DFT results

Ti(C5Me5)(OMe)3 adsorbed on bare Cu(111), coverage 0.67 per nm², intact; r2SCAN+rVV10; shortest O(adsorbate)-Cu(surface) bond length 2.17 Å; largest Ti-O bond length change, adsorbed minus free molecule 0.069 Å; largest C-O bond length change, adsorbed minus free molecule 0.035 Å; largest Ti-C bond length change, adsorbed minus free molecule 0.028 Å